At the RPBE at r2SCAN's lattice level, the sulfur-arsenic pair (S(As)–As(Ga)) in zinc-blende GaAs (charge +1, C3v symmetry) shows a mean distance from S to 3 Ga neighbours (for the defect's S, 64-site cell, one k-point) of 2.364 Å. At the r2SCAN+rVV10 level, an N atom (in C6H18N3Zr; bonded to 2 C and Zr, and to Hf of the surface) of the adsorbed product of the step O-H* + Zr(NMe2)4 → O-Zr(NMe2)3* + HNMe2 on hydroxylated m-HfO2(-111) surface with terminal OH, bridging OH and H2O coverages of 2.3, 2.3 and 2.3 nm⁻² (coverage 0.76 per nm²) (remark: the product may have lower forms) shows a shortest bond length N-C of 1.46 Å, a longest bond length N-C of 1.48 Å, a bond length N-Zr of 2.19 Å, a bond length N-Hf (to the surface) of 2.44 Å and a height above the adsorbate-free surface's top heavy atom of 0.5 Å. According to r2SCAN+rVV10, a C atom (in C8H21N2Si; bonded to 2 H, N and C; C-N 1.46 Å, C-C 1.52 Å; one of 2 alike) of reacted SiH2(NEt2)2 (split into C8H21N2Si (on W) and H (on W)) on uncovered (110) face of tungsten (coverage 0.67 per nm²) (remark: other products may be lower) has a shortest bond length C-H of 1.09 Å, a longest bond length C-H of 1.10 Å and a height above the adsorbate-free surface's top heavy atom of 4.3 Å. According to rev-vdW-DF2, COOH adsorbed on Ir(211) already carrying 1.8 CH2CHCH2 adsorbates per square nanometre (1.09 nm² cell) (remark: this method missed its lab check on clean surfaces) has a formation energy (against H2O(g), CH4(g) and H2(g)) of 0.70 eV and a change in adsorption energy from the clean surface (positive if weaker) of 0.09 eV. According to LAK on r2SCAN geometries, an O atom (bonded to 1 In and 3 Zn; 3.09 Å from the defect) at interstitial H (charge +1; as a hydroxyl; nearest metals Zn at 2.4 Å, Zn at 2.4 Å, Zn at 2.5 Å, Zn at 2.6 Å and In at 2.8 Å) in amorphous In-Zn oxide (In:Zn = 1:2) (remark: such values missed their lab check; a learned potential made the glass) has a quadrupole coupling C_Q of ¹⁷O of 3.16 MHz. According to DD-PBE0 on HSE06 geometries, a manganese-on-zinc substitution (Mn(Zn)) in wurtzite ZnO (P63mc) (charge 0, spin 5/2, about C3v symmetry, nucleus: Zn with 4 O at 1.97 to 1.98 Å, 3.22 Å from the atom with the most spin, mean of 3 alike) (remark: the isotropic part lacks core polarization) has an isotropic ⁶⁷Zn hyperfine coupling a of 0.45 MHz and an axial ⁶⁷Zn hyperfine coupling b (A∥ = a + 2b) of 0.13 MHz. According to LC-ωPBE-D3(BJ)/SMD//B3LYP-D4, the acid hydrolysis reaction of Si(OH)3-OSn(OH)3 with H3O⁺ (aqueous Si–O cleavage, Sn silicate cluster model) (3 further explicit waters, etchant at 1 mol/L, an alternative to the lowest path found, associative path) (remark: this method missed its lab check; the metal has fewer neighbors than in many solids, so may react far more easily than its film; the metal may hold too few waters; forms with a further bridge, which can be much lower, were left out) has a Gibbs energy barrier at 25 °C (largest rise from the reactants or any minimum reached first) of 61.6 kJ/mol. According to HSE06, an aluminum-on-nitrogen antisite defect (Al(N)) in wurtzite AlN (net spin 2 μB at charge 0 and 1 μB at charge -1) (remark: such energies were too low in their lab check) has a vertical emission energy if radiative (electron capture at charge 0) of 0.91 eV, a vertical photoionization energy (electron release from charge -1) of 2.26 eV, a vertical emission energy if radiative (hole capture at charge -1) of 3.33 eV and a vertical photoionization energy (hole release from charge 0) of 4.69 eV.